{"compound": "HfIn2F6", "space_group": "C2/m", "method": "r²SCAN+rVV10 shifted to the HSE06 gap", "principal index of refraction at λ = 589 nm with vibration direction 49° from c": 1.81, "b-axis refractive index at 589 nm": 1.82, "589 nm refractive index along an indicatrix axis inclined at 29° to a": 2.26}
{"compound": "Ag2PdF5", "space_group": "Immm", "method": "r²SCAN shifted to the HSE06 gap", "a-axis refractive index at 589 nm": 3.39, "b-axis refractive index at 589 nm": 1.92, "refractive index n in the crystallographic c direction at λ = 589 nm": 1.95}